First-principles data

| formula | system | method | remark | formation energy (charge +2) [eV] |
|---|---|---|---|---|
| peroxo species hosting self-trapped holes (charge state +2) in amorphous In-Ga-Zn-O (cation composition 1:2:1) | location: within a few Å of O (VBM site), original bonds: Zn 1.89 Å, Zn 1.92 Å, Zn 1.94 Å, Fermi level: CBM, reference: defect-free film | HISS | a learned potential made the glass; not checked against measurements, and a related check on crystals missed; one site in one model; includes a lasting rearrangement of the glass | 5.09 |